Simulation summary

short-circuited Mo(110)/Pca2_1-Hf0.5Zr0.5O2(001)/Mo(110) heterostructure, 8 cation planes thick, ordered alloy, bcc Mo strained to fit the film, abrupt single-domain model, polarization counted from cubic fluorite, with 1/2 O removed and 1/2 F added for each outermost cation at its top interface, polarized toward the top interface by RPBE on r²SCAN+rVV10 geometries (remark: not checked against measurements) -> change in electron barrier height at the top interface relative to the stoichiometric interface 0.13 eV